Computed values

- BaSrCa4P2Sb2 (I4mm, No. 107): LAK CBM effective mass 0.50 mₑ
- Cs6AgAu3I2 (C2, No. 5): r2SCAN meta-GGA (remark: doubtful) CBM effective mass 0.82 mₑ
- TaPtAl (F-43m, No. 216): WC CBM effective mass 0.13 mₑ
- SrLaAgSTe2 (Cmcm, No. 63): WC CBM effective mass 0.58 mₑ
- BaZnS2 (P42/m, No. 84): MGGAC CBM effective mass 0.44 mₑ
- BeZn2SSe2 (Imm2, No. 44): DFT (PBEsol) CBM effective mass 0.17 mₑ
- RbNa5As2 (Immm, No. 71): r2SCAN meta-GGA (remark: doubtful: the gap is so narrow that the bands may be inverted) CBM effective mass 0.09 mₑ
- BaScCuSe3 (Cmcm, No. 63): r2SCAN meta-GGA CBM effective mass 0.68 mₑ